Calculated properties

Calculations on the gas-phase ligand exchange Ti(N(CH3)2)3Cp + AlCl3 → Ti(N(CH3)2)2CpCl + Al(N(CH3)2)Cl2 with ωB97X-D3(BJ) yield a Ti-N distance (reacting bond in the first reactant) of 1.91 Å, a Ti-N Mayer bond order (reacting bond in the first reactant) of 1.00, a Hirshfeld charge on the Ti in the first reactant of 0.44 e, a Al-Cl distance (reacting bond in the second reactant) of 2.07 Å, a Al-Cl Mayer bond order (reacting bond in the second reactant) of 1.27 and a Hirshfeld charge on the Al in the second reactant of 0.54 e.